Relaxed structures from a DFT study of Hf on Zn's site near the interface of amorphous HfO2 on amorphous InGaZn4O7

They can include metastable forms and reference structures, such as a clean host or a free molecule. Learned potentials proposed many of the starting structures, and made any amorphous part.

A periodic cell (Ga11Hf41In11O157Zn43), relaxed in r2SCAN:
263
Lattice="11 0 0 0 11 0 0 0 26.5684" pbc="T T T"
O 4.389 8.603 0.103
O 10.941 7.102 0.536
O 2.957 6.445 0.64
In 1.474 2.506 0.862
O 6.757 8.959 0.915
O 9.707 9.48 0.864
Zn 7.328 7.101 1.109
Zn 0.126 10.788 1.059
O 6.169 5.541 1.296
O 1.887 9.973 1.287
Zn 5.879 1.785 1.45
Zn 2.871 8.355 1.441
O 1.275 4.47 1.469
O 5.166 10.967 1.511
In 7.98 10.494 1.596
O 10.845 1.559 2.011
Zn 4.418 5.975 1.973
Zn 3.313 0.037 2.132
Zn 10.161 7.903 2.176
O 7.775 1.433 2.291
O 2.614 1.826 2.479
Zn 5.526 9.123 2.526
O 5.352 3.254 2.55
O 8.886 4.107 2.627
Zn 6.907 4.339 2.676
Ga 9.28 2.344 2.764
O 8.41 7.241 2.762
O 4.217 7.779 2.844
Zn 1.446 5.158 3.225
O 3.43 5.395 3.594
O 0.093 6.505 3.622
O 7.037 9.944 3.576
Zn 0.961 1.816 3.721
In 3.717 3.193 3.756
O 10.248 9.16 3.888
O 3.977 10.538 3.983
In 9.037 5.678 4.084
Zn 5.772 0.228 4.375
O 1.69 3.506 4.425
Zn 8.2 8.663 4.433
O 9.933 1.85 4.497
O 2.173 8.338 4.525
O 7.086 4.847 4.592
Ga 3.587 7.014 4.594
Zn 10.127 10.915 4.728
Ga 0.39 7.943 4.754
O 5.022 2.036 5.023
O 1.257 0.273 5.077
Ga 2.724 10.004 5.158
Zn 6.374 3.332 5.467
O 8.26 7.167 5.639
O 5.043 7.368 5.662
O 10.055 4.927 5.822
Zn 1.049 4.657 5.913
Zn 6.512 6.117 6.043
Zn 9.556 3.038 6.091
O 8.91 10.339 6.127
O 2.387 6.073 6.235
O 5.994 10.818 6.376
Ga 1.188 1.313 6.637
O 0.102 7.915 6.569
O 7.768 2.373 6.72
Zn 5.358 8.957 6.699
Zn 4.674 1.292 6.772
Ga 7.687 0.457 6.918
O 0.445 2.95 6.924
O 5.373 4.497 6.874
O 3.236 9.444 6.887
In 9.475 6.533 7.259
O 2.855 1.102 7.406
Zn 10.191 9.508 7.402
Zn 3.712 5.272 7.452
Zn 1.997 7.642 7.537
O 0.178 0.201 7.728
O 7.697 5.462 7.964
O 6.362 8.319 8.296
In 6.631 3.59 8.378
O 5.224 1.992 8.527
Ga 2.632 10.424 8.474
O 7.711 0.218 8.744
Zn 0.647 3.845 8.703
O 10.735 5.563 8.682
O 3.518 6.88 8.816
O 9.458 8.308 8.82
O 2.596 4.139 8.907
O 1.509 8.992 8.955
Zn 3.315 2.34 9.184
Ga 0.235 0.888 9.443
Zn 4.639 8.37 9.374
In 6.677 6.429 9.497
Zn 5.791 0.461 9.551
O 4.198 10.249 9.59
O 2.04 0.756 9.844
O 10.651 2.564 9.794
In 7.743 9.288 9.789
O 5.335 4.878 10.054
Ga 10.093 5.91 10.312
Zn 8.249 1.319 10.419
O 7.337 3.065 10.415
In 3.315 5.508 10.424
In 10.991 8.902 10.406
O 10.115 10.854 10.422
O 6.08 7.997 10.795
O 8.324 6.089 10.881
O 3.975 2.179 11.084
O 6.907 10.947 11.114
Zn 5.545 3.339 11.342
O 0.316 6.968 11.275
In 3.368 0.036 11.504
O 8.966 8.838 11.536
Zn 8.3 4.228 11.631
O 10.317 4.523 11.645
Zn 10.694 2.552 11.732
O 1.599 9.828 11.963
O 2.158 4.71 12.198
O 3.774 6.846 12.155
Zn 9.345 10.62 12.249
O 9.04 1.591 12.334
Zn 2.373 8.162 12.296
Zn 2.679 2.702 12.42
Zn 8.309 7.355 12.528
Ga 5.266 7.936 12.47
O 4.674 9.681 12.599
Hf 0.462 5.641 12.938
O 0.968 1.869 12.984
Zn 6.352 10.793 12.956
O 5.138 4.016 13.184
O 6.578 7.05 13.436
O 3.738 0.911 13.485
O 8.196 4.127 13.586
Zn 3.559 5.143 13.652
Zn 1.058 10.895 13.707
O 6.542 1.629 13.837
O 9.705 6.629 13.816
O 1.454 7.252 13.757
Ga 8.273 2.286 13.912
O 10.204 10.028 13.886
Zn 6.483 5.095 13.977
O 7.153 9.622 14.32
O 2.918 3.191 14.393
Zn 10.758 8.238 14.419
O 10.974 4.402 14.543
Zn 4.073 10.26 14.623
Hf 4.794 2.24 14.699
O 4.517 8.253 14.848
O 2.164 9.721 14.933
Hf 1.095 2.707 14.998
O 9.382 1.608 15.232
Hf 9.234 5.271 15.404
O 3.067 5.765 15.435
Hf 8.758 10.34 15.392
Hf 2.608 7.739 15.532
Hf 6.507 7.889 15.549
O 1.03 0.877 15.6
O 7.279 5.928 15.609
O 5.077 3.794 16.048
O 4.761 0.713 16.061
O 8.53 8.334 16.064
O 0.648 7.857 16.171
O 8.197 3.772 16.253
O 7.544 0.501 16.518
O 10.3 9.98 16.603
O 1.773 3.366 16.794
Hf 1.341 10.332 16.918
O 5.385 6.6 17.023
Hf 3.363 4.652 17.141
O 9.803 6.025 17.145
O 5.942 9.127 17.066
Hf 8.723 2.071 17.285
O 2.898 8.835 17.258
Hf 6.582 4.74 17.405
Hf 10.135 8.037 17.511
Hf 5.862 0.111 17.685
O 1.984 0.764 18.097
O 10.228 3.523 18.084
Hf 4.5 7.956 18.221
O 10.195 1.026 18.279
O 2.966 6.276 18.285
O 7.241 2.929 18.364
Hf 0.902 2.343 18.535
O 4.875 4.307 18.511
O 7.671 5.843 18.746
O 0.344 9.424 18.667
O 8.739 8.705 18.894
O 7.55 0.388 18.969
O 4.751 9.915 18.983
O 5.097 1.518 19.215
O 2.323 3.842 19.184
Hf 9.546 5.125 19.212
O 0.27 6.873 19.287
Hf 9.379 10.626 19.593
O 5.636 7.441 19.842
Hf 4.186 3.25 20.1
Hf 1.827 5.697 20.091
Hf 7.665 7.725 20.303
Hf 7.216 2.028 20.36
O 8.654 3.674 20.412
Hf 1.088 8.806 20.403
O 0.65 2.018 20.524
Hf 4.361 0 20.574
O 2.758 7.584 20.613
O 2.402 10.341 20.586
O 10.962 4.691 20.718
O 9.007 1.159 20.844
O 8.986 6.436 20.933
O 5.888 3.452 21.111
O 10.89 10.373 21.071
O 3.344 1.695 21.209
O 3.544 4.994 21.191
O 8.364 9.541 21.267
O 6.181 0.528 21.416
Hf 10.041 2.767 21.581
Hf 4.691 7.403 21.688
Hf 1.591 0.74 21.885
O 4.707 9.469 21.902
O 10.964 8.003 22.052
O 6.714 8.013 22.157
O 1.398 5.946 22.304
Hf 10.199 5.928 22.5
O 5.745 5.904 22.619
O 7.82 2.544 22.651
Hf 6.594 10.062 22.733
O 10.829 1.169 22.948
O 1.703 3.218 22.937
Hf 9.903 9.882 22.872
Hf 6.532 4.09 22.989
O 1.629 9.73 23.035
Hf 2.917 4.655 23.136
O 10.289 3.973 23.2
O 8.264 5.502 23.434
O 3.569 7.303 23.368
Hf 1.54 7.715 23.471
O 8.292 10.906 23.548
O 4.609 3.493 23.626
O 2.347 0.984 23.823
O 8.846 8.273 23.768
Hf 7.106 7.094 24.099
O 5.732 0.596 24.206
Hf 0.531 2.454 24.515
O 10.939 6.726 24.455
O 6.074 8.903 24.498
Hf 7.741 1.509 24.666
O 2.433 5.672 24.833
O 10.771 9.689 24.759
Hf 4.062 1.887 24.855
Zn 9.137 4.146 24.907
O 7.189 3.587 24.971
O 9.535 2.099 25.099
Hf 1.85 10.417 25.078
O 5.598 6.1 25.228
O 2.124 8.382 25.298
Hf 3.904 7.134 25.474
O 2.402 2.922 25.591
O 10.979 4.108 25.727
Hf 9.843 8.105 25.653
O 3.685 0.033 25.763
O 8.177 7.014 25.902
O 0.801 0.898 26.051
Hf 5.566 10.174 26.075
O 7.305 0.358 26.298
Zn 5.914 4.392 26.275
O 5.139 2.581 26.36
Hf 1.092 5.634 26.411

A periodic cell (Ga11Hf41In11O157Zn43, charge +1, net moment 1 μB), relaxed in r2SCAN:
263
Lattice="11 0 0 0 11 0 0 0 26.5684" pbc="T T T"
O 4.393 8.607 0.12
O 10.951 7.104 0.54
O 2.962 6.453 0.646
In 1.482 2.5 0.862
O 6.771 8.962 0.909
O 9.716 9.483 0.866
Zn 7.332 7.1 1.102
Zn 0.147 10.779 1.055
O 6.174 5.539 1.302
Zn 5.885 1.788 1.445
Zn 2.867 8.353 1.436
O 1.877 9.961 1.399
O 1.291 4.465 1.478
O 5.168 10.969 1.523
In 7.989 10.503 1.581
O 10.853 1.557 2.016
Zn 4.419 5.975 1.965
Zn 3.321 0.036 2.159
Zn 10.171 7.907 2.172
O 7.781 1.433 2.298
O 2.62 1.831 2.49
Zn 5.538 9.13 2.503
O 5.364 3.249 2.568
O 8.892 4.104 2.639
Zn 6.916 4.34 2.675
Ga 9.289 2.341 2.761
O 8.421 7.236 2.764
O 4.239 7.783 2.847
Zn 1.455 5.155 3.232
O 3.437 5.406 3.609
O 0.1 6.496 3.638
O 7.049 9.943 3.576
Zn 0.968 1.816 3.722
In 3.721 3.196 3.756
O 10.249 9.152 3.903
O 3.986 10.537 4.011
In 9.045 5.673 4.087
Zn 5.783 0.219 4.377
O 1.7 3.503 4.444
Zn 8.199 8.638 4.399
O 9.938 1.847 4.5
O 7.09 4.847 4.601
Ga 3.622 7.043 4.563
O 2.183 8.327 4.554
Zn 10.125 10.911 4.722
Ga 0.395 7.936 4.764
O 5.025 2.033 5.03
O 1.261 0.272 5.086
Ga 2.724 10.003 5.17
Zn 6.368 3.333 5.459
O 8.258 7.168 5.642
O 5.035 7.363 5.692
O 10.045 4.92 5.833
Zn 1.039 4.648 5.927
Zn 6.513 6.116 6.045
Zn 9.55 3.031 6.087
O 8.93 10.377 6.152
O 2.351 6.054 6.294
O 6.001 10.818 6.386
Ga 1.192 1.309 6.644
O 0.092 7.915 6.577
O 7.76 2.383 6.733
Zn 5.358 8.962 6.713
Zn 4.672 1.285 6.772
Ga 7.686 0.468 6.933
O 0.432 2.935 6.937
O 5.365 4.492 6.876
O 3.236 9.453 6.902
In 9.469 6.533 7.261
O 2.859 1.117 7.419
Zn 10.186 9.507 7.406
Zn 3.713 5.275 7.456
Zn 1.989 7.625 7.553
O 0.235 0.164 7.749
O 7.677 5.471 7.97
O 6.358 8.326 8.313
In 6.617 3.598 8.382
O 5.23 1.99 8.525
Ga 2.614 10.421 8.479
Zn 0.644 3.84 8.712
O 10.714 5.548 8.681
O 7.712 0.22 8.756
O 3.541 6.872 8.838
O 9.45 8.302 8.821
O 2.59 4.136 8.931
O 1.525 8.964 8.977
Zn 3.315 2.335 9.183
Zn 4.635 8.376 9.4
Ga 0.236 0.878 9.454
In 6.67 6.436 9.509
Zn 5.784 0.462 9.554
O 4.193 10.253 9.589
O 10.647 2.552 9.794
In 7.743 9.29 9.8
O 2.04 0.749 9.855
O 5.339 4.87 10.047
Ga 10.084 5.902 10.313
Zn 8.239 1.314 10.432
O 7.336 3.064 10.405
In 3.322 5.501 10.435
In 10.994 8.89 10.414
O 10.115 10.835 10.419
O 6.081 7.993 10.81
O 8.317 6.081 10.879
O 3.982 2.174 11.075
O 6.894 10.941 11.113
Zn 5.55 3.332 11.344
O 0.31 6.956 11.264
In 3.361 0.032 11.505
O 8.963 8.829 11.534
Zn 8.298 4.222 11.632
O 10.316 4.515 11.637
Zn 10.69 2.547 11.735
O 1.595 9.818 11.957
O 3.774 6.847 12.135
O 2.168 4.705 12.173
O 9.035 1.58 12.326
Zn 2.389 8.171 12.32
Zn 9.353 10.611 12.253
Zn 2.684 2.689 12.416
Zn 8.309 7.351 12.536
Ga 5.264 7.929 12.497
O 4.665 9.675 12.585
Hf 0.464 5.634 12.934
O 0.971 1.86 12.971
Zn 6.346 10.785 12.959
O 5.135 4.016 13.167
O 6.584 7.031 13.434
O 3.734 0.903 13.472
O 8.189 4.113 13.575
Zn 3.554 5.126 13.654
Zn 1.057 10.884 13.71
O 6.537 1.627 13.822
O 9.712 6.618 13.805
O 1.462 7.236 13.751
Ga 8.272 2.275 13.916
O 10.208 10.011 13.879
Zn 6.479 5.076 13.99
O 7.162 9.611 14.302
O 2.915 3.182 14.38
Zn 10.764 8.225 14.427
O 10.975 4.391 14.528
Zn 4.07 10.251 14.623
Hf 4.792 2.232 14.697
O 4.524 8.235 14.81
O 2.167 9.699 14.92
Hf 1.092 2.695 14.995
O 9.393 1.595 15.221
Hf 9.238 5.26 15.402
O 3.07 5.752 15.426
Hf 8.764 10.323 15.391
Hf 2.614 7.725 15.538
Hf 6.51 7.877 15.549
O 1.043 0.861 15.585
O 7.284 5.916 15.607
O 4.758 0.702 16.048
O 5.081 3.789 16.03
O 8.532 8.322 16.059
O 8.201 3.756 16.237
O 0.655 7.827 16.167
O 7.545 0.493 16.502
O 10.315 9.96 16.593
O 1.771 3.359 16.783
Hf 1.351 10.328 16.919
O 5.386 6.602 17.012
Hf 3.36 4.647 17.139
O 9.804 6.013 17.139
O 5.937 9.125 17.051
O 2.912 8.839 17.247
Hf 8.725 2.06 17.283
Hf 6.587 4.732 17.402
Hf 10.148 8.023 17.516
Hf 5.865 0.108 17.678
O 1.987 0.766 18.089
O 10.225 3.514 18.082
Hf 4.505 7.953 18.222
O 10.202 1.014 18.267
O 2.965 6.279 18.267
O 7.245 2.929 18.357
Hf 0.901 2.343 18.533
O 4.876 4.302 18.498
O 7.673 5.836 18.736
O 0.36 9.413 18.662
O 8.746 8.703 18.889
O 7.556 0.392 18.954
O 4.763 9.912 18.98
O 5.103 1.517 19.208
O 2.323 3.847 19.172
Hf 9.546 5.121 19.21
O 0.263 6.861 19.273
Hf 9.381 10.624 19.588
O 5.642 7.437 19.84
Hf 4.187 3.253 20.096
Hf 1.825 5.698 20.086
Hf 7.67 7.73 20.304
Hf 7.216 2.027 20.353
O 8.652 3.672 20.411
Hf 1.096 8.812 20.406
O 0.646 2.023 20.521
Hf 4.365 0.002 20.567
O 2.763 7.584 20.598
O 2.405 10.347 20.572
O 10.96 4.692 20.722
O 9.006 1.157 20.839
O 8.984 6.434 20.93
O 5.89 3.452 21.107
O 10.891 10.376 21.065
O 3.343 1.7 21.195
O 3.545 4.995 21.183
O 8.366 9.54 21.263
O 6.183 0.528 21.413
Hf 10.034 2.766 21.584
Hf 4.693 7.406 21.686
Hf 1.592 0.745 21.871
O 4.705 9.471 21.899
O 10.962 8.003 22.052
O 6.713 8.017 22.159
O 1.401 5.953 22.301
Hf 10.202 5.925 22.493
O 5.743 5.905 22.624
O 7.827 2.543 22.652
Hf 6.586 10.064 22.737
O 10.836 1.171 22.949
O 1.711 3.234 22.946
Hf 9.898 9.882 22.864
Hf 6.536 4.091 22.984
O 1.638 9.73 23.013
Hf 2.927 4.668 23.136
O 10.291 3.971 23.205
O 8.265 5.503 23.431
O 3.565 7.299 23.362
Hf 1.535 7.715 23.472
O 8.289 10.905 23.548
O 4.613 3.496 23.629
O 2.364 0.992 23.803
O 8.842 8.277 23.772
Hf 7.107 7.093 24.098
O 5.728 0.594 24.21
Hf 0.533 2.465 24.512
O 10.942 6.726 24.458
O 6.058 8.899 24.502
Hf 7.747 1.513 24.662
O 10.781 9.682 24.745
O 2.438 5.68 24.841
Hf 4.065 1.892 24.857
Zn 9.137 4.151 24.909
O 7.19 3.588 24.968
Hf 1.851 10.427 25.037
O 9.539 2.099 25.101
O 5.6 6.107 25.236
O 2.138 8.401 25.293
Hf 3.909 7.147 25.471
O 2.401 2.921 25.594
Hf 9.848 8.103 25.649
O 10.979 4.109 25.736
O 3.676 0.035 25.768
O 8.184 7.008 25.902
O 0.812 0.889 26.05
Hf 5.56 10.179 26.072
O 7.295 0.371 26.301
Zn 5.915 4.397 26.268
O 5.135 2.589 26.368
Hf 1.097 5.63 26.416

A periodic cell (Ga11Hf41In11O157Zn43, charge +2), relaxed in r2SCAN:
263
Lattice="11 0 0 0 11 0 0 0 26.5684" pbc="T T T"
O 4.409 8.625 0.111
O 10.966 7.12 0.544
O 2.974 6.474 0.638
In 1.488 2.516 0.858
O 6.797 8.982 0.888
O 9.732 9.498 0.871
Zn 0.167 10.791 1.045
Zn 7.338 7.112 1.089
O 6.183 5.55 1.302
Zn 5.887 1.807 1.438
Zn 2.864 8.375 1.387
O 1.317 4.483 1.485
O 1.874 9.971 1.469
O 5.172 10.986 1.523
In 8.005 10.529 1.562
Zn 4.418 5.976 1.938
O 10.86 1.574 2.016
Zn 3.331 0.052 2.173
Zn 10.182 7.923 2.171
O 7.783 1.449 2.3
O 2.623 1.848 2.497
Zn 5.562 9.162 2.461
O 5.365 3.263 2.579
O 8.892 4.114 2.65
Zn 6.918 4.353 2.674
Ga 9.295 2.352 2.756
O 8.43 7.243 2.762
O 4.273 7.811 2.804
Zn 1.466 5.172 3.241
O 3.444 5.445 3.624
O 7.063 9.958 3.571
Zn 0.973 1.828 3.72
O 0.102 6.495 3.66
In 3.718 3.214 3.755
O 10.257 9.152 3.919
O 3.99 10.54 4.026
In 9.044 5.681 4.089
Zn 5.786 0.217 4.376
Zn 8.196 8.626 4.366
O 9.939 1.852 4.499
O 1.707 3.515 4.459
Ga 3.692 7.12 4.482
O 7.082 4.859 4.608
O 2.201 8.319 4.587
Zn 10.121 10.915 4.713
Ga 0.406 7.935 4.778
O 5.019 2.039 5.032
O 1.265 0.282 5.092
Ga 2.723 10.012 5.181
Zn 6.35 3.345 5.45
O 8.246 7.18 5.643
O 5.028 7.38 5.704
O 10.012 4.913 5.842
Zn 1 4.631 5.946
Zn 6.505 6.127 6.047
Zn 9.527 3.024 6.081
O 8.951 10.432 6.179
O 2.254 6.007 6.428
O 6.003 10.828 6.39
O 0.068 7.923 6.583
Ga 1.191 1.309 6.65
O 7.74 2.401 6.745
Zn 5.34 8.98 6.735
Zn 4.662 1.283 6.769
Ga 7.677 0.486 6.946
O 5.347 4.499 6.879
O 3.249 9.493 6.911
O 0.398 2.914 6.95
In 9.452 6.539 7.261
O 2.856 1.153 7.434
Zn 10.173 9.513 7.412
Zn 3.697 5.269 7.463
Zn 1.935 7.572 7.611
O 0.301 0.121 7.772
O 7.647 5.488 7.976
O 6.346 8.339 8.33
In 6.594 3.614 8.387
O 5.234 1.992 8.521
Ga 2.589 10.42 8.479
Zn 0.637 3.841 8.718
O 10.686 5.54 8.677
O 7.707 0.226 8.765
O 9.435 8.302 8.821
O 3.566 6.865 8.87
O 2.577 4.129 8.969
O 1.539 8.932 8.999
Zn 3.311 2.33 9.185
Zn 4.623 8.387 9.432
Ga 0.236 0.872 9.465
In 6.655 6.45 9.524
Zn 5.772 0.467 9.559
O 4.182 10.261 9.587
O 10.64 2.542 9.79
In 7.738 9.295 9.811
O 2.036 0.741 9.867
O 5.343 4.862 10.04
Ga 10.07 5.897 10.313
Zn 8.228 1.314 10.439
O 7.335 3.067 10.392
In 10.994 8.883 10.425
O 10.111 10.821 10.412
In 3.329 5.495 10.451
O 6.079 7.994 10.829
O 8.305 6.078 10.876
O 3.991 2.168 11.068
O 6.88 10.939 11.11
Zn 5.556 3.324 11.347
O 0.299 6.948 11.253
In 3.353 0.029 11.506
O 8.958 8.825 11.531
Zn 8.293 4.22 11.634
O 10.312 4.51 11.627
Zn 10.686 2.548 11.736
O 1.589 9.808 11.949
O 3.777 6.847 12.125
O 2.173 4.701 12.156
O 9.029 1.576 12.315
Zn 2.405 8.181 12.345
Zn 9.355 10.608 12.253
Zn 2.689 2.681 12.412
Zn 8.308 7.353 12.545
Ga 5.261 7.926 12.53
O 4.654 9.671 12.57
Hf 0.463 5.631 12.929
O 0.973 1.854 12.955
Zn 6.337 10.782 12.962
O 5.133 4.019 13.15
O 6.59 7.014 13.436
O 3.731 0.897 13.46
O 8.184 4.104 13.566
Zn 3.552 5.118 13.651
O 1.468 7.222 13.744
Zn 1.055 10.878 13.713
O 6.534 1.628 13.805
O 9.717 6.613 13.796
Ga 8.272 2.269 13.919
O 10.213 9.999 13.868
Zn 6.476 5.06 14.006
O 7.175 9.605 14.28
O 2.916 3.178 14.368
Zn 10.773 8.218 14.434
O 10.977 4.385 14.513
Zn 4.066 10.246 14.624
Hf 4.791 2.228 14.692
O 4.531 8.223 14.772
O 2.168 9.68 14.906
Hf 1.092 2.689 14.989
O 9.407 1.587 15.208
Hf 9.246 5.256 15.405
O 3.078 5.745 15.414
Hf 8.771 10.312 15.386
Hf 2.617 7.715 15.546
Hf 6.515 7.869 15.549
O 1.06 0.852 15.568
O 7.293 5.909 15.608
O 4.757 0.696 16.034
O 5.09 3.789 16.012
O 8.535 8.318 16.054
O 8.21 3.744 16.221
O 0.663 7.793 16.161
O 7.548 0.492 16.482
O 10.336 9.942 16.57
O 1.769 3.359 16.77
Hf 1.366 10.334 16.922
O 5.39 6.612 16.999
O 5.935 9.131 17.033
Hf 3.361 4.646 17.132
O 9.807 6.009 17.139
O 2.924 8.851 17.236
Hf 8.728 2.052 17.28
Hf 6.595 4.731 17.399
Hf 10.161 8.02 17.516
Hf 5.871 0.112 17.669
O 1.999 0.779 18.081
O 10.224 3.51 18.082
O 10.217 1.007 18.247
O 2.967 6.289 18.239
Hf 4.512 7.957 18.22
O 7.256 2.939 18.351
Hf 0.905 2.351 18.528
O 4.88 4.306 18.483
O 7.675 5.839 18.729
O 0.373 9.419 18.654
O 7.573 0.411 18.931
O 8.756 8.712 18.88
O 4.778 9.918 18.973
O 5.114 1.524 19.197
O 2.329 3.858 19.157
Hf 9.545 5.121 19.209
O 0.273 6.874 19.268
Hf 9.392 10.63 19.582
O 5.654 7.442 19.833
Hf 4.194 3.26 20.089
Hf 1.833 5.707 20.076
Hf 7.223 2.035 20.345
Hf 7.679 7.74 20.297
O 8.655 3.682 20.412
Hf 1.107 8.819 20.401
O 0.651 2.034 20.515
Hf 4.374 0.011 20.558
O 2.78 7.592 20.573
O 2.414 10.356 20.561
O 10.966 4.702 20.72
O 9.014 1.167 20.827
O 8.994 6.443 20.92
O 5.896 3.46 21.099
O 10.9 10.384 21.057
O 3.349 1.71 21.182
O 3.552 5.004 21.172
O 8.374 9.55 21.255
O 6.193 0.537 21.404
Hf 10.038 2.773 21.583
Hf 4.702 7.418 21.678
Hf 1.6 0.755 21.858
O 4.715 9.481 21.89
O 10.969 8.014 22.051
O 6.724 8.024 22.152
O 1.411 5.971 22.293
Hf 10.212 5.934 22.482
O 7.838 2.551 22.646
O 5.745 5.917 22.625
Hf 6.595 10.073 22.727
O 10.847 1.181 22.944
O 1.722 3.256 22.944
Hf 9.906 9.893 22.857
Hf 6.545 4.102 22.973
O 1.645 9.741 23
Hf 2.941 4.687 23.129
O 10.302 3.981 23.205
O 8.273 5.514 23.419
O 3.569 7.316 23.352
Hf 1.538 7.727 23.473
O 8.296 10.914 23.543
O 4.623 3.509 23.625
O 2.378 1.011 23.789
O 8.85 8.29 23.772
Hf 7.12 7.103 24.091
O 5.734 0.606 24.209
Hf 0.543 2.484 24.505
O 10.952 6.735 24.462
O 6.061 8.909 24.494
Hf 7.761 1.529 24.649
O 10.793 9.69 24.738
O 2.449 5.701 24.836
Hf 4.072 1.91 24.853
Zn 9.146 4.166 24.906
O 7.198 3.601 24.959
Hf 1.859 10.447 25.011
O 9.55 2.112 25.097
O 5.612 6.123 25.237
O 2.152 8.426 25.291
Hf 3.925 7.168 25.454
O 2.406 2.936 25.591
Hf 9.859 8.113 25.645
O 10.988 4.12 25.744
O 3.678 0.05 25.766
O 8.199 7.011 25.898
O 0.827 0.898 26.049
Hf 5.569 10.2 26.052
O 7.296 0.398 26.297
Zn 5.925 4.412 26.255
O 5.136 2.611 26.371
Hf 1.108 5.643 26.412
